DFT results

[r2SCAN+rVV10] Cs6Ho21S34Cl (space group C2/m): elastic constant (C46) = -1.8 GPa
[r²SCAN] neodymium diselenide (space group P4/nmm): energy of formation = -1.86 eV per atom
[r²SCAN] Y2ScCu4Si4 (space group Immm): permittivity at 633 nm (ε1) = 4.6, permittivity at 633 nm (ε2) = 21
[r2SCAN+rVV10] Rb2MnAlSe4 (space group Fddd): quadrupole coupling size (Mn) = 3.96 MHz, highest NQR line (Mn) = 1.10 MHz, field gradient Vzz (Al) = 0.64 ×10²¹ V/m², field gradient's asymmetry (Al) = 0.71, quadrupole coupling size (Al) = 2.26 MHz, highest NQR line (Al) = 0.628 MHz
[r2SCAN shifted to the HSE06 gap] Ca4GaNbO8 (space group P2_1/c): onset of direct absorption at 1 per μm = 5.06 eV, calculated onset above band gap = 0.09 eV, onset of direct absorption at 10 per μm = 5.40 eV, direct absorption at 589 nm = 0.00 per μm, efficiency of an ideal solar cell 0.5 μm thick by direct absorption = 0.0 %
[r²SCAN] BaRhIrGe2 (space group I-4m2) (remark: metallic, and in good metals electrons carry most of the heat): bulk over shear modulus = 1.58, longitudinal sound speed = 3.90 km/s, transverse sound speed = 2.28 km/s, mean sound speed = 2.53 km/s, Debye temperature = 272 K, minimum lattice thermal conductivity = 0.61 W/(m K)
[r²SCAN] ScMgGa3 (space group Cmcm): unscreened plasma energy of free electrons = 4.29 eV, least unscreened plasma energy over polarisations = 2.19 eV, lowest plasmon = 14.61 eV, plasmonic quality −ε1/ε2 at 633 nm = 0.08, sunlight absorbed by an opaque piece = 36 %, daylight through a 10 nm film = 17 %
[r²SCAN] Ir5Zn (space group P4/mmm): electrons per atom (filled shells, Ir 5d) = 7.9, band centre from the Fermi level (filled shells, Ir 5d) = -3.81 eV, electrons per atom (filled shells, Zn 3d) = 10, band centre from the Fermi level (filled shells, Zn 3d) = -7.37 eV
[r2SCAN+U] Sr4ZnFe3O12 (space group Im-3m): mean Bader basin volume (Sr) = 15.2 Å³, mean Bader basin volume (Zn) = 7.7 Å³, mean Bader basin volume (Fe) = 6.4 Å³, mean Bader basin volume (O) = 11.8 Å³
[HSE06] cubic europium titanium oxide: calculated least direct gap = 0.62 eV
[r²SCAN] YMg2Pd2 (space group I4/mmm): colour CIELAB (L*) = 83, colour CIELAB (a*) = 6, colour CIELAB (b*) = 10, colour CIELAB (C*) = 12
[r2SCAN shifted to the HSE06 gap] zinc metatitanate (space group P-1): refractive index at long wavelengths = 1.89, electronic permittivity = 3.59, refractive index at 589 nm = 1.94, birefringence at long wavelengths = 0.151, birefringence at 589 nm = 0.165, Abbe number = 30